According to DD-RSH-CAM, As1 Se2 in C2/m, no. 12 has a calculated widest band gap in the vicinity of the Fermi level of 0.858 eV and a calculated E_LUMO − E_HOMO of 0.858 eV.

At the r2SCAN level, Ag7 Cr1 in Fm-3m, no. 225 shows a lattice parameter a of 8.198 angstrom.

According to PBEsol, Ag2 La3 in Fmmm, no. 69 has a calculated electronic band gap of 0.00 eV.

According to PBEsol, Mo1 N1 Ti1 (100) in P4/nmm, no. 129 (6.1 Å thick film) has a surface energy γ of 2.96 J/m^2.

According to PBEsol, Cs5 Hg19 in I4/m, no. 87 has a formation energy per atom of -0.23 eV atom⁻¹.

At the r2SCAN level, body-centered tetragonal Ga (110) (14.0 Å thick film) shows a surface energy γ of 0.59 J/m^2. Experimentally, Ga (Cmce) has a mean surface energy of 0.767 J/m² (283 to 293 K).

According to r2SCAN, As1 Ba1 Cu1 (100) in I41md, no. 109 (8.8 Å thick film) has a work function φ of 2.66 eV.

According to r2SCAN, Zn2TaN3 in Cmc21 has a calculated minimum direct band gap of 2.722 eV.

According to r2SCAN, a Sn-for-Fe substitution in calcite-type FeBO3 in R-3c, no. 167 (substituted fraction x = 1/8) has a lattice parameter a of 4.652 angstrom, a lattice constant c of 14.61 angstrom, a ⟨d_NN⟩ (dopant site, 6-fold coordination) of 2.061 angstrom and a volume change per atom of 2.319 %.

According to HSE12, a Ga-for-Ti substitution (3-fold site) in C5 Ti8 in R-3m, no. 166 (substituted fraction x = 1/16) has a density of electronic states g(E) within roughly 0.4 eV on either side of the Fermi level of 0.286 states/eV per atom.

At the BEEF-vdW level, the (100) surface of Mg5Zn4 in I4/mmm (8.7 Å film) (remark: doubtful: it includes the strain energy of another functional's geometry) shows a surface energy γ of 0.74 J/m^2.

According to SOGGA11, a Li-for-Co substitution in gamma′-TaCo3 (substituted fraction x = 1/24) has a density of electronic states g(E) within roughly 0.4 eV on either side of the Fermi level of 1.225 states/eV per atom.

According to r2SCAN, Nb2 Ta1 W8 (001) in C2/m, no. 12 (6.9 Å thick film) has a mean nearest-neighbor separation of 2.638 angstrom, an extent of the slab's atomic coordinates along the surface normal of 5.785 angstrom and a min. internuclear distance of 2.569 angstrom.

According to rev-vdW-DF2, an atomically thin sheet of Bi1 Ge2 Sb3 Te8 in Pm, no. 6 (number of layers: 2) (remark: doubtful) has a work function φ of 5.35 eV.

According to r2SCAN+SOC, Ta2PdSe6 in C2/m has a density of electronic states g(E) within roughly 0.4 eV on either side of the Fermi level of 0.160 states/eV per atom.

At the HSE06 level, the (100) surface of YZrGe in P4/nmm (12.4 Å film) shows a work function φ of 3.52 eV.